{"compound": "Cl substituting for Ir at the Σ3 (112)[1-10] symmetric tilt grain boundary in CsCl-type IrAl", "system": "one solute atom per 0.88 nm²", "method": "RPBE", "remark": "not checked against measurements", "minimum segregation energy over all sites, relative to a substitutional site in bulk IrAl (negative if bound) [eV]": -1.31}
{"compound": "S substituting for Al at the coincidence interface of IrAl(110) with Ta-terminated WC-type TaN(0001)", "system": "substituting on the most open Al site, one solute atom per 1.14 nm², matched at 9:16 surface cells, rotated by 5.9°, TaN strained by -0.4% and -4.2%", "method": "r2SCAN meta-GGA", "remark": "not checked against measurements; an idealized interface, with no sites tried inside the TaN", "segregation energy relative to a substitutional site in bulk IrAl (negative = favorable segregation) [eV]": -2.43}
{"compound": "Cl substituting for Al at the metastable form of the coincidence interface of IrAl(110) with O-terminated α-quartz SiO2(0001)", "system": "one solute atom per 1.27 nm², matched at 10:6 surface cells, rotated by 0°, SiO2 strained by 1.4% and -0.6%", "method": "RPBE", "remark": "not checked against measurements; an idealized interface, with no sites tried inside the SiO2; the partner has distorted; the clean interface may be only metastable; the solute relaxes over 1 Å off that site", "minimum segregation energy over all sites, relative to a substitutional site in bulk IrAl (negative if bound) [eV]": -3.34}